Simulation summary

At the DFT (r2SCAN) level, GaZr₄N₃ (space group P6₃/mmc) (face: (0 0 1), rich: N) shows a surface energy of the lowest termination of (001) at the N-rich limit of 2.08 J/m² and a work function of the lowest termination of (001) at the N-rich limit of 4.26 eV.
According to DFT (r2SCAN), TiTaN (space group P3̄m1) (face: (0 0 1), rich: N) has a surface energy of the lowest termination of (001) at the N-rich limit of 2.65 J/m² and a work function of the lowest termination of (001) at the N-rich limit of 4.77 eV.
At the DFT (r2SCAN) level, YHf₃N₄ (space group R3̄m) (face: (0 0 1), rich: N) shows a surface energy of the lowest termination of (001) at the N-rich limit of 1.76 J/m² and a work function of the lowest termination of (001) at the N-rich limit of 5.79 eV.
At the DFT (r2SCAN) level, GaZr₆N₄ (space group Cmcm) (face: (0 0 1), rich: N) shows a surface energy of the lowest termination of (001) at the N-rich limit of 1.80 J/m² and a work function of the lowest termination of (001) at the N-rich limit of 3.87 eV.
At the DFT (LDA) level, InZr₆N₄ (space group Cmcm) (face: (0 0 1), rich: N) shows a surface energy of the lowest termination of (001) at the N-rich limit of 1.52 J/m² and a work function of the lowest termination of (001) at the N-rich limit of 4.32 eV.